When GaSiP (Imm2) is calculated with r²SCAN+rVV10, the mean linear thermal expansion coefficient at 300 K within the full quasi-harmonic approximation (r2SCAN) is 4.3 ×10⁻⁶ K⁻¹ and the absolute ratio of negative- to positive-Grüneisen mode contributions to thermal expansion at 300 K, calculated with r²SCAN is 13 %.

We ran DFT-r2SCAN on BaLa2O4 (Pnma) and found that its mean linear thermal expansion coefficient at 300 K within the full quasi-harmonic approximation (r2SCAN) is 12.9 ×10⁻⁶ K⁻¹ and its absolute ratio of negative- to positive-Grüneisen mode contributions to thermal expansion at 300 K, calculated with r²SCAN is 0.00 %.

We ran DFT-r2SCAN on MnCr2S4 (C2/m) and found that its mean linear thermal expansion coefficient at 300 K within the full quasi-harmonic approximation (r2SCAN) is 11.1 ×10⁻⁶ K⁻¹ and its absolute ratio of negative- to positive-Grüneisen mode contributions to thermal expansion at 300 K, calculated with r²SCAN is 0.00 %.

We ran DFT-r2SCAN on zinc-blende BeSe (F-43m) and found that its mean linear thermal expansion coefficient at 300 K within the full quasi-harmonic approximation (r2SCAN) is 7.9 ×10⁻⁶ K⁻¹ and its absolute ratio of negative- to positive-Grüneisen mode contributions to thermal expansion at 300 K, calculated with r²SCAN is 0.00 %.

When Ta4MoC4 (P3m1) is calculated with DFT-r2SCAN, the mean linear thermal expansion coefficient at 300 K within the full quasi-harmonic approximation (r2SCAN) is 5.8 ×10⁻⁶ K⁻¹ and the absolute ratio of negative- to positive-Grüneisen mode contributions to thermal expansion at 300 K, calculated with r²SCAN is 0.00 %.

When CdGa4As4S (R3m) is calculated with DFT-r2SCAN, the mean linear thermal expansion coefficient at 300 K within the full quasi-harmonic approximation (r2SCAN) is 6.3 ×10⁻⁶ K⁻¹ and the absolute ratio of negative- to positive-Grüneisen mode contributions to thermal expansion at 300 K, calculated with r²SCAN is 14 %.

When BiSc3Te2 (R-3m) is calculated with DFT-r2SCAN, the mean linear thermal expansion coefficient at 300 K within the full quasi-harmonic approximation (r2SCAN) is 13.4 ×10⁻⁶ K⁻¹ and the absolute ratio of negative- to positive-Grüneisen mode contributions to thermal expansion at 300 K, calculated with r²SCAN is 0.00 %.

When InAl2As3 (Cc) is calculated with r²SCAN+rVV10, the mean linear thermal expansion coefficient at 300 K within the full quasi-harmonic approximation (r2SCAN) is 4.6 ×10⁻⁶ K⁻¹, the absolute ratio of negative- to positive-Grüneisen mode contributions to thermal expansion at 300 K, calculated with r²SCAN is 24 %, the maximum coefficient of linear thermal expansion in any direction at 300 K (r2SCAN) is 4.8 ×10⁻⁶ K⁻¹, the lowest linear thermal expansion coefficient in any direction at 300 K (r2SCAN) is 4.3 ×10⁻⁶ K⁻¹ and the lowest axial thermal expansion coefficient α_min at 300 K from r²SCAN with a dispersion correction is 4.3 ×10⁻⁶ K⁻¹.

We ran DFT-r2SCAN on LuMoO4 (P-1) and found that its mean linear thermal expansion coefficient at 300 K within the full quasi-harmonic approximation (r2SCAN) is 5.9 ×10⁻⁶ K⁻¹ and its absolute ratio of negative- to positive-Grüneisen mode contributions to thermal expansion at 300 K, calculated with r²SCAN is 3 %.

When spinel Y2MgTe4 is calculated with DFT-r2SCAN, the mean linear thermal expansion coefficient at 300 K within the full quasi-harmonic approximation (r2SCAN) is 8.1 ×10⁻⁶ K⁻¹ and the absolute ratio of negative- to positive-Grüneisen mode contributions to thermal expansion at 300 K, calculated with r²SCAN is 19 %.

We ran DFT-r2SCAN on CaZn2N2 (P-3m1) and found that its mean linear thermal expansion coefficient at 300 K within the full quasi-harmonic approximation (r2SCAN) is 12.3 ×10⁻⁶ K⁻¹, its absolute ratio of negative- to positive-Grüneisen mode contributions to thermal expansion at 300 K, calculated with r²SCAN is 0.00 %, its lowest linear thermal expansion coefficient in any direction at 300 K (r2SCAN) is 8.9 ×10⁻⁶ K⁻¹ and its maximum coefficient of linear thermal expansion in any direction at 300 K (r2SCAN) is 17.2 ×10⁻⁶ K⁻¹.

We ran DFT-r2SCAN on BeGeP2 (I-42d) and found that its mean linear thermal expansion coefficient at 300 K within the full quasi-harmonic approximation (r2SCAN) is 5.3 ×10⁻⁶ K⁻¹ and its absolute ratio of negative- to positive-Grüneisen mode contributions to thermal expansion at 300 K, calculated with r²SCAN is 2 %.